First-principles data

compound, space group, case, method, remark, vertical photoionization energy (hole release from charge +5) [eV]
monoclinic HfO2, P21/c, "As on O's site, on the O site with 4 Hf neighbours at a mean 2.20 Å, net spin 0 μB at charge +5 and 1 μB at charge +4, in a metastable form at charge +5", DFT (r2SCAN), it has rearranged away from the named sites; one charge is never the lowest (negative U); an unsure charge correction; the host also self-traps holes; such energies were too low in their lab check, 3.27